First-principles data

Task: estimate the r2SCAN molecular dynamics result for the recoil ejection of GeCl from the surface of surface formed when 6.3 Cl atoms per nm² are added to clean Ge(100) with p(2×2) dimer buckling (kick along the outward normal to the group GeCl as a whole, which has 3 Ge-Ge bonds to the surface and whose Ge lies 2.03 Å below the highest atom, 1.28 nm² cell at 0 K, one trajectory after a recoil of 6.591 eV).
Answer: rise of the GeCl (at 15.8 fs) 0.53 Å, rise of the GeCl (at 32.64 fs) 1.03 Å, rise of the GeCl (at 51.77 fs) 1.50 Å, rise of the GeCl (at 78.95 fs) 2.08 Å, rise of the GeCl (at 105.03 fs) 2.57 Å and rise of the GeCl (at 131.23 fs) 3.02 Å